We ran PBEsol on HSE06 geometries on W incorporated on the Ga sublattice (W<sub>Ga</sub>) in GaN (charge +2, spin 1/2, about Cs symmetry, nucleus: Ga with 4 N at 1.92 to 2.01 Å, 3.23 Å from the atom with the most spin) and found that its nuclear quadrupole coupling constant (NQCC) of gallium-69 is 24.0 MHz and its atomic spin population (Voronoi partitioning) is 0.017 electrons.
We ran HSE on the Sn–N complex (Sn<sub>Ga</sub>–N<sub>O</sub>) in beta-Ga<sub>2</sub>O<sub>3</sub> in C2/m (charge +1, spin 1/2, on the Ga site with 6 O at a mean 2.00 Å and the O site with 3 Ga at a mean 1.87 Å, about Cs symmetry, nucleus: Ga with 3 O at 1.82 to 1.85 Å and 1 N at 1.89 Å, 1.89 Å from the atom with the most spin, mean of 2 alike) and found that its nuclear quadrupole coupling constant (NQCC) of gallium-69 is 15.6 MHz, its quadrupole asymmetry parameter is 0.71, its atomic spin population (Voronoi partitioning) is -0.002 electrons, its atomic s spin population ρ<sub>s</sub> (PAW sphere) is -0.006 electrons, its atomic p spin population ρ<sub>p</sub> (PAW sphere) is -0.010 electrons and its N<sub>d</sub>↑ − N<sub>d</sub>↓ in the atom's PAW sphere is 0.008 electrons.
We ran r2SCAN on HSE06 geometries on the vacancy–Ga complex (V<sub>O</sub>–Ga<sub>Hf</sub>) in HfZrO<sub>4</sub> in Pc (polar orthorhombic phase, Hf and Zr in alternate (001) planes, charge 0, spin 1/2, on the O site with 2 Hf and 1 Zr at a mean 2.11 Å, about C1 symmetry, nucleus: Ga with 5 O at 1.99 to 2.27 Å, part of the defect and with the most spin) (remark: this charge is never the stable one) and found that its nuclear quadrupole coupling constant (NQCC) of gallium-69 is 14.0 MHz and its atomic spin population (Voronoi partitioning) is 0.425 electrons.
When the Si–Ga complex (Si<sub>Ge</sub>–Ga<sub>Ge</sub>) in rutile GeO<sub>2</sub> in P4<sub>2</sub>/mnm (charge +1, spin 1, about Cs symmetry, nucleus: Ga with 6 O at 1.87 to 2.10 Å, part of the defect, 2.1 Å from the atom with the most spin) is calculated with PBEsol on HSE06 geometries (remark: not a gapped ground state in this method), the nuclear quadrupole coupling constant (NQCC) of gallium-69 is 20.6 MHz and the atomic spin population (Voronoi partitioning) is -0.007 electrons.
When the Ga–Al complex (Ga<sub>Ti</sub>–Al<sub>Ti</sub>) in rutile TiO<sub>2</sub> (charge -1, spin 1/2, about C1 symmetry, nucleus: Ga with 6 O at 1.94 to 2.06 Å, part of the defect, 2.06 Å from the atom with the most spin) is calculated with HSE (remark: this charge is never the stable one), the nuclear quadrupole coupling constant (NQCC) of gallium-69 is -9.55 MHz, the quadrupole asymmetry parameter is 0.82, the atomic spin population (Voronoi partitioning) is -0.006 electrons, the atomic s spin population ρ<sub>s</sub> (PAW sphere) is -0.003 electrons and the atomic p spin population ρ<sub>p</sub> (PAW sphere) is -0.006 electrons.
When the Ga–Al complex (Ga<sub>Zr</sub>–Al<sub>Zr</sub>) in monoclinic ZrO<sub>2</sub> (charge -1, spin 1/2, about C1 symmetry, nucleus: Ga with 4 O at 1.91 to 1.93 Å, part of the defect, 2.69 Å from the atom with the most spin) is calculated with r2SCAN on HSE06 geometries (remark: this charge is never the stable one), the nuclear quadrupole coupling constant (NQCC) of gallium-69 is 33.1 MHz and the atomic spin population (Voronoi partitioning) is -0.004 electrons.
When the Ga–Ga complex (Ga<sub>Sn</sub>–Ga<sub>Sn</sub>) in rutile SnO<sub>2</sub> (charge -1, spin 1/2, about Cs symmetry, nucleus: Ga with 6 O at 1.92 to 2.17 Å, part of the defect, 2.17 Å from the atom with the most spin) is calculated with DD-PBE0 on HSE06 geometries, the nuclear quadrupole coupling constant (NQCC) of gallium-69 is -10.7 MHz and the atomic spin population (Voronoi partitioning) is -0.006 electrons.